We ran r²SCAN on Ta5Ni2Ge3 (P21/m) and found that its heat of formation is -0.35 eV atom⁻¹. We ran r²SCAN on B4 Lu1 Os1 (No. 55) and found that its heat of formation is -0.63 eV atom⁻¹.